Simulation summary

[PBE+D3(BJ)] InAlSe2 [Cm]: volume = 23.9 Å³ per atom